DFT results

With r2SCAN+rVV10, we obtain for a top Hf atom (originally bonded to 4 O and 3 Cl) carrying 4 CH3 (the surface has 4 Cl fewer) on chlorinated monoclinic HfO2(-111), with 9.2 Cl per nm² (1.31 nm² cell) (remark: includes the strain of a crowded layer) a Hf Bader charge of 2.38 e, a total Bader charge on the ligands of -2.26 e, an outward shift of the Hf atom of 2.68 angstrom, a shortest bond length between the Hf atom and the surface of 2.13 angstrom and a number of bonds still linking the Hf atom to the surface of 1.